Simulation summary

DFT-HSE06 run on ordered Hf₀.₅Zr₀.₅O₂ (Cmmm, #65), silicon at the hafnium position (SiHf) (remark: the carriers may be the host's own; a charge may not be stable; the host's gap may be too narrow) finished: transition level below conduction band (0/-2) = 0.38 eV
LAK on r2SCAN geometries run on amorphous Ga-Zn-O with Ga:Zn = 5:1, O atom (bonded to 3 Ga at 1.84 to 1.98 Å), non-defective cell, melt-quench realization 4 (remark: such values missed their lab check; a learned potential made the glass) finished: quadrupole coupling C_Q of ¹⁷O = 4.97 MHz
DFT-r2SCAN run on polar o-phase of ZrO₂ (Pca2₁), in-plane cell vectors of the polar phase's (011) plane scaled by +1% biaxial strain, own orientation of lowest energy (remark: not checked against measurements) finished: shortest edge of the pseudocubic cell = 5.073 Å, middle edge of the pseudocubic cell = 5.106 Å, longest edge of the pseudocubic cell = 5.339 Å
LAK on r2SCAN geometries run on amorphous In-Zn oxide (In:Zn = 2:1), O atom (of a hydroxyl; neighbours Zn at 2.08 Å (which has 5 O), In at 2.17 Å (6 O), In at 2.32 Å (6 O); H at 0.981 Å; 0.98 Å from the defect) at interstitial H (charge -1; as a hydroxyl; nearest metals In at 2.2 Å, In at 2.5 Å, Zn at 2.5 Å, In at 2.9 Å and Zn at 3.2 Å) (remark: such values missed their lab check; a learned potential made the glass; it may ionize in a larger cell; metals trap two of the electrons, and in HSE06 such forms are almost never as stable as charge +1) finished: quadrupole coupling C_Q of ¹⁷O = -6.26 MHz, field-gradient asymmetry η = 0.45
rev-vdW-DF2//r2SCAN+rVV10 run on Ge(111), with one H on each top Ge atom, etch step (*Ge)SiH2Cl + HCl(g) → *GeH + SiH2Cl2(g) (HCl breaking the last Si-Ge back bond), 1.25 nm² cell (remark: not checked against measurements) finished: adsorption energy before reaction (negative if bound) = -0.22 eV, reaction energy (from the separated reactants to the separated products) = -0.41 eV, reaction energy (from the separated reactants to the adsorbed products, before desorption) = -0.64 eV, desorption energy of the gaseous product = 0.23 eV
r2SCAN+rVV10 run on clean Si(001)-2×1 (4-dimer supercell), neutral S atom on Si's site, surface supercell of 1.18 nm² (remark: this method missed its lab check; includes a rearrangement of the surface) finished: segregation energy from the ninth atomic layer to the fourth atomic layer (between the dimer rows) (negative if favourable) = -0.30 eV, segregation energy from the ninth atomic layer to the fourth atomic layer (under a dimer row) (negative if favourable) = -1.88 eV
RPBE//rev-vdW-DF2 run on Al(CH₃)₂Cl(ads) on (Al,Sc)-terminated Al₃Sc(111) (Sc precoverage = 10.3 atoms/nm²), A = 1.16 nm² (remark: the same calculation in rev-vdW-DF2 missed its lab check on clean surfaces; the surface itself rearranges; the program warned about an electronic state; an adsorbed state may be short-lived; it may split as it lands) finished: adsorption energy (negative if bound) = -2.32 eV
HISS run on α-quartz silicon dioxide, hydrogen-vacancy pair (Hᵢ–V_Si), net magnetization 1 μB (q = 0), 0 μB (q = -1), metastable geometry for q = -1 (remark: this method missed its lab check) finished: transition level above valence band (0/-1) = 4.68 eV, transition level below conduction band (0/-1) = 4.30 eV
HSE06 ΔSCF on r2SCAN geometries run on cubic zinc sulphide, tin at the zinc position (SnZn), charge +2, atom: S with 1 Sn at 2.42 Å and 3 Zn at 2.44 Å, 2.4 Å from the defect (remark: such values missed their lab check, which had only other elements) finished: core-level S 2p binding-energy shift (relative to the perfect crystal) = 1.51 eV
DFT-HSE06 run on carbon (Fd3̄m, #227), carbon-beryllium pair (Cᵢ–Be_C), charge -1, spin 1/2, about C1 symmetry, nucleus: C with 3 C at 1.51 to 1.53 Å and 1 Be at 1.65 Å, 2.25 Å from the atom with the most spin (remark: this charge is never the stable one) finished: isotropic ¹³C hyperfine coupling a = 56.4 MHz, axial ¹³C hyperfine coupling b (A∥ = a + 2b) = 6.91 MHz, net spin on the atom (in its Voronoi cell) = 0.061 electrons, net s spin on the atom (in its PAW sphere) = 0.008 electrons, net p spin on the atom (in its PAW sphere) = 0.035 electrons
DFT-HSE06 run on zinc-blende GaAs (F-43m), Sn on Ga's site next to interstitial H, charge +1, spin 1/2, about C3v symmetry, nucleus: As with 1 H at 1.56 Å, 3 Ga at 2.48 Å and 1 Sn at 2.95 Å, 2.95 Å from the atom with the most spin (remark: this charge is never the stable one) finished: quadrupole coupling eQVzz/h of ⁷⁵As = 79.8 MHz, field-gradient asymmetry η = 0.00, net spin on the atom (in its Voronoi cell) = 0.042 electrons, net s spin on the atom (in its PAW sphere) = 0.017 electrons, net p spin on the atom (in its PAW sphere) = -0.024 electrons, net d spin on the atom (in its PAW sphere) = 0.019 electrons
ωB97M-V//r2SCAN+rVV10 run on bare m-HfO₂(1̄11) with adsorbed TaF₅, molecularly adsorbed at 0.76 per nm² (remark: not checked against measurements; counts from the monomer, though the vapour can be largely dimers; at best metastable, as a reacted form is lower in r2SCAN+rVV10) finished: adsorption energy (negative if bound) = -3.67 eV